Compound	Symmetry	System	Functional	Remark	Result
FeCoRuGe	No. 160	-	HSE06	doubtful: it includes the strain energy of another functional's geometry	relative energy taking the P3m1 atomic ordering with 33% unlike-species pairs as zero -5.690 meV/atom
Fe3Pd8	C2/m	-	PBEsol	-	incompressibility 198 GPa
chalcopyrite CuBS₂	-	-0.8% biaxial strain in the (100) plane	r2SCAN	-	energy relative to the unstrained structure 1.131 meV/atom; mean biaxial stress (tension positive) -1.528 GPa
Co5Cu4	I4/mmm	-	MS-B86bl	-	density of electronic states g(E) within roughly 0.2 eV on either side of the Fermi level 0.572 states/eV per atom; spin polarization near the Fermi level -52.79 %; highest spin magnetic moment among all atomic sites 1.846 Bohr magnetons